DFT results

| formula | space group | case | method | remark | result |
|---|---|---|---|---|---|
| SiC | F-43m | B on C's site at the C core of the 90° Shockley partial, Burgers vector 1/6⟨112⟩, line along ⟨110⟩, glide plane (111), core structure: glide set, with the double-period reconstruction, one defect per 12.3 Å of line | DFT-r2SCAN | - | distance between boron and its closest atom in the bulk, charge -1 1.91 Å; net charge on the boron atom from Löwdin population analysis, for the bulk defect with total charge -1 -1.14 e |
| interstitial Fe in amorphous HfO2 | - | q = +2 e, Fermi level in mid-gap, arithmetic mean over the global-minimum sites of the cells | PBEsol on r2SCAN geometries | not checked against measurements; a learned potential made the glass; the glass settled further in some cells; this method may prefer other sites | solution energy relative to bulk Fe 1.11 eV; E_sol vs. isolated Fe atom -4.54 eV |
| HZO | Pc | complex of yttrium on the hafnium site and tantalum on the hafnium site, chemically ordered alloy, most stable configuration at every charge state | DFT-HSE06 | the supercell may bias an open shell's anisotropy; not checked against measurements | change in formation energy per unit tensile biaxial strain in the (001) plane for charge state -1 with the Fermi level at the valence band maximum -79 meV/%; dE_f/dε (uniaxial stress ∥ [100], tensile ε > 0, q = -1, EF = E_VBM) -3 meV/% |
| nitrogen vacancy near the interface of silicon (111) with Si3N4 | - | at a depth of 4.5 Å in amorphous Si3N4 from interface 1, 3-fold coordinated by Si | DFT-HSE06 | one site in one model; a metastable level; this method missed its lab check | energy of the +1/0 charge transition level above the valence-band maximum of silicon 0.49 eV; trap level depth Ec − Et for the +1/0 transition, relative to Ec of silicon 0.64 eV; defect level (+1/0) above EV of a-Si3N4 1.95 eV; E_CBM(a-Si3N4) − ε(+1/0) 2.49 eV |
| rearranged amorphous SiO2 with free OH groups after adsorption of 2.8 HCl/nm² | - | 1.45 nm^2 surface supercell | HSE06//r2SCAN+rVV10 | a rebuilt layer, which a real surface needn't reach; one patch of a glass that a learned potential made | valence band maximum of the slab's upper half relative to vacuum -9.34 eV; E_CBM − E_vac for the slab's top half -1.60 eV |
| zinc-blende GaSb | F-43m | Ga on Sb's site next to interstitial H, charge -1, Cs but nearly C3v symmetry, local vibrational mode: the 4th highest of 5, mostly of atoms other than the defect's H | DFT-r2SCAN | - | kinetic energy distribution (KED) fraction for one gallium atom 1.70 Å from the defect's hydrogen 0.42; normalized kinetic energy distribution (KED) weight of the Ga atom contributing most to the mode out of 3 nearby 0.25; normalized kinetic energy distribution (KED) weight of the Ga atom contributing 2nd most to the mode out of 3 nearby 0.15; kinetic energy distribution (KED) fraction for the H atom in the defect 0.10; fraction of the mode's kinetic energy on a nearby Ga atom (3rd largest contribution among 3 such atoms) 0.03 |
| amorphous phase of In-Ga-Zn-O with 3:2:1 cation stoichiometry | - | O atom (neighbours Ga at 1.87 Å (which has 5 O), Zn at 1.93 Å (5 O), In at 2.09 Å (5 O)), quenched, defect-free, sample ID 6, 1 eV broadening applied, energy calibrant: measured ZnO peak | r2SCAN with a full core hole | not checked against measurements; a learned potential made the glass | O K-edge absorption cross section at the 1st of 3 peaks 0.96 Mb; cross section at the 2nd of 3 maxima in the O K-edge NEXAFS 0.89 Mb; absolute height of the 3rd of 3 oxygen K-edge absorption peaks 0.43 Mb |
| H-containing Si vacancy near the interface of Si4O5N2 on (001) Si | - | 3.4 angstroms inside the silicon from interface 1 | DFT-HSE06 | one site in one model; a nearby site is lower; a lower state of another sort isn't counted; not checked against measurements | binding energy of H relative to a free H atom (positive if bound), charge state +1 before and after binding 3.30 eV; binding energy of H relative to a free H atom (positive if bound), charge state -1 before and after binding 3.28 eV; binding energy of H relative to a free H atom (positive if bound), charge state -2 before and after binding 3.09 eV; energy required to remove H as a free atom with EF at the top of the Si valence band 3.30 eV; binding energy relative to an isolated H atom with the Fermi level at the Si conduction band minimum (positive = bound) 3.28 eV |